crystal & case & method & remark & result \\
\hline
clean Cu(111) & reaction Ru(EtCp)2 → C14H17Ru* + H* (by C-H scission; Ru(EtCp)2 = bis(ethylcyclopentadienyl)ruthenium) at a full inhibitor layer of 1-hexyne (bound by BuCCH → C6H9* + ½ H2; 6.1 per nm²), 1.48 nm² supercell & r²SCAN+rVV10 & not checked against measurements; a surface atom is drawn up, over an unknown barrier; from a constrained structure, not a true saddle & ETS − E(separated reactants) 3.95 eV; ETS − EIS, with the adsorbed state as initial state (IS) 4.36 eV; transition-state energy difference between the inhibited and uninhibited surfaces (inhibited − uninhibited, each at its best site) 3.99 eV \\
corundum (aluminium oxide) & N–vacancy defect pair (N_O–Va_Al), charge -1, spin 1/2, about C1 symmetry, nucleus: O with 3 Al at 1.76 to 1.83 Å, 2.76 Å from the atom with the most spin & r²SCAN on HSE06 geometries & in a test radical the isotropic part was over 25% off the all-electron value & isotropic hyperfine parameter a for ¹⁷O -4.24 MHz; ¹⁷O dipolar hyperfine coupling T (A∥ = a_iso + 2T) -2.60 MHz \\
decomposition of adsorbed SiClOC(CH₃)(CHC(CH₃)(O)) to adsorbed acetylacetonate and adsorbed SiCl on the silicon-terminated (011) face of RhSi in the MnP structure (indexed with b < a < c) & acac: acetylacetonate & r²SCAN+rVV10//rev-vdW-DF2 & the same calculation in rev-vdW-DF2 missed its lab check & forward barrier Ea,fwd, referenced to the adsorbed reactant 1.56 eV \\
2Cl_S (adjacent sites, opposite S planes) in freestanding 1L 2H-MoS₂ & - & HSE06 & a lower bound, as the guest's own compounds aren't counted; not checked against measurements & energy of formation when neutral, molybdenum-rich, taking chlorine from Cl₂ gas -0.55 eV; energy of formation when neutral, sulfur-rich, taking chlorine from Cl₂ gas 2.37 eV \\